Simulation summary

MACE-MPA-0+D3(BJ) (machine-learned potential) gives Ga2PAs [P3m1] (+2.4% biaxial strain in the (0001) plane, other dimensions held) a lowest optical phonon at the zone centre (negative if imaginary) of 80.43 cm⁻¹.

HSE06@PBE predicts that rhombohedral GeTe ((11-20) plane strained biaxially by -1%) has a theoretical band gap of 0.47 eV. In experiments on unstrained GeTe (R3m), the optical gap is 0.8 eV (crystalline, approximate absorption edge, probably Burstein-shifted above the true gap).

PBEsol+D3(BJ) predicts that AlGa2P2As [Imm2, no. 44] (remark: doubtful: it includes the strain energy of another functional's geometry) has an energy of formation of -0.36 eV per atom.

HSE06@PBE gives HfO2 [P3_121, no. 152] a theoretical band gap of 6.03 eV. In experiments on HfO2 (phase not stated), the band gap is 6.0 eV.

revPBE gives B2 RuTi a theoretical band gap of 0.00 eV. In the lab, it shows a band gap of 0 eV (B2, a metal, no gap).

PBE+SOC gives TaC [P-6m2, no. 187] (at the lattice parameters of TaN) a density of states within about 0.2 eV of the Fermi level of 0.709 states/eV per atom and a mean Fermi velocity of 4.126 10⁵ m/s.

PW91 gives SnHfSe4 [P4/mmm, no. 123] a density of states within about 0.2 eV of the Fermi level of 0.573 states/eV per atom.

r²SCAN+D3(BJ)-ATM predicts that Hg4Se3Te [P3m1] has a theoretical band gap of 0.00 eV.

SevenNet-0 (machine-learned potential) gives Ni3Co3FeMn [P-4m2, no. 115] ((001) plane strained biaxially by +1%) an energy relative to the unstrained cell of 0.949 meV/atom and a mean in-plane stress, positive in tension of 1.349 GPa.

LDA predicts that LaLuAl2O6 [P4/mmm] has a density of 7.741 g/cm³, a mean distance to the nearest neighbour of 1.978 Å, a lattice constant a of 3.679 Å, a lattice constant c of 7.349 Å and a mean distance from the Lu site to its 12 nearest neighbours of 2.569 Å.

TPSS gives Li3NaC2O6 [C2/m, no. 12] (at a pressure of 12 GPa) a hole mass (harmonic mean over directions) of 1.919 m_e.

GGA-PBEsol predicts that Y2Mn2O7 [Fd-3m] (-1% biaxial strain in the (110) plane) has a largest spin moment on one atom of 2.770 μB, an energy relative to the unstrained cell of 2.977 meV/atom and a mean in-plane stress, positive in tension of -4.116 GPa.